First-principles data

r2SCAN gives ordered KLi$_2$As$_{0.5}$Sb$_{0.5}$ [No. 25] a harmonic average of the effective mass of holes over crystal directions of 0.407 m_e. r2SCAN gives Zr$_3$Sb$_2$O$_3$ [No. 63] a volume of 21.8 A^3/atom.